Calculated properties

cubic tantalum nitride (TaN) (space group Fm-3m, cubic), unsupported (110) film with a thickness of 0.78 nm, made, 5-layer slab | DFT-r2SCAN (remark: magnetic here, unlike the bulk, perhaps spuriously) | max. site magnetic moment 0.28 μ_B | lowest site magnetic moment (largest moment taken as positive) -0.02 μ_B | Σμ_i over all atoms in the 10-atom cell 0.57 μ_B
hexagonal Co (space group P6₃/mmc, hexagonal), unsupported (0001) film with a thickness of 0.79 nm, made, 4 atomic layers thick, top surface covered by an ordered chlorine overlayer at 9.6 atoms nm⁻² | DFT-PBEsol (remark: a lower magnetic state may have been missed) | max. site magnetic moment 1.71 μ_B | lowest site magnetic moment (largest moment taken as positive) 0.04 μ_B | Σμ_i over all atoms in the 9-atom cell 13.14 μ_B